Computed values

formula & system & method & remark & proportion of Sb 5p character in the extra electron's orbital in the optimised anion structure [%] & proportion of N 2p character in the extra electron's orbital in the optimised anion structure [%] & proportion of the added electron's orbital lying outside the occupied shells of the free atoms at the optimized anion geometry [%] & √⟨r²⟩ of the excess-electron orbital at the anion's equilibrium structure [Å] \\
\hline
gaseous Sb(NHMe)3 & name: tris(methylamido)antimony & ωB97M-V//ωB97X-D3(BJ) & the ion is at best metastable & 64 & 27 & 5 & 2.2 \\